First-principles data

Within BLYP, CrMn2Ga (space group Fm-3m) (-1.2% (001) biaxial strain) is found to have a magnetic moment per atom of 0.90 Bohr magnetons per atom.
Within SOGGA, CsBi2F7 (space group Cmmm) is found to have a hole conductivity effective mass (directional harmonic mean) of 0.790 m_0, a Hill-averaged shear modulus GH of 17.86 GPa, an aggregate Young's modulus Y (VRH) of 47.91 GPa, a νH of 0.342 and an aggregate compressional wave velocity VP of 3.562 km/s.
Within ωB97X, rhombohedral potassium niobate is found to have a calculated band gap of 9.25 eV.
Within HSE06, Ta4AlGe (space group I422) is found to have an average DOS within approximately ±0.2 eV of the Fermi level of 0.445 states/eV per atom, a Hill-averaged shear modulus GH of 119.9 GPa, an aggregate Young's modulus Y (VRH) of 301.8 GPa, an elastic constant C11 of 306.4 GPa, an elastic constant C12 of 183.9 GPa and an elastic constant C13 of 136.5 GPa.